{"formula": "Hf2Nb3Ga4", "sg": "P2_1/c", "xc": "r2SCAN", "cell volume per atom [Å³/atom]": 17.6}
{"formula": "LaCo2Sb2", "sg": "I4/mmm", "xc": "r2SCAN", "cell volume per atom [Å³/atom]": 20.6}
{"formula": "CoRu5Ir6", "sg": "Immm", "xc": "r2SCAN", "cell volume per atom [Å³/atom]": 13.7}
{"formula": "RbPbNpCl6", "sg": "P-31c", "xc": "r2SCAN+rVV10", "cell volume per atom [Å³/atom]": 34.7}
{"formula": "BaYTl2", "sg": "P4/mmm", "xc": "r2SCAN", "cell volume per atom [Å³/atom]": 32.2}
{"formula": "K2TiPo3", "sg": "C2/c", "xc": "r2SCAN+rVV10", "cell volume per atom [Å³/atom]": 38.0}
{"formula": "CsKSnSe2S", "sg": "C2/m", "xc": "r2SCAN+rVV10", "cell volume per atom [Å³/atom]": 34.9}
{"formula": "Y6PTe5", "sg": "C2/m", "xc": "r2SCAN+rVV10", "cell volume per atom [Å³/atom]": 28.1}
{"formula": "Y4SbSe3", "sg": "Cmmm", "xc": "r2SCAN+rVV10", "cell volume per atom [Å³/atom]": 25.1}
{"formula": "AgBi5Se8", "sg": "F-43m", "xc": "r2SCAN+rVV10", "cell volume per atom [Å³/atom]": 31.1}
{"formula": "C12H25NO13", "sg": "P1", "xc": "r2SCAN+rVV10", "cell volume per atom [Å³/atom]": 7.7}
{"formula": "Sr2Ni2Ir", "sg": "C2/c", "xc": "r2SCAN", "cell volume per atom [Å³/atom]": 21.9}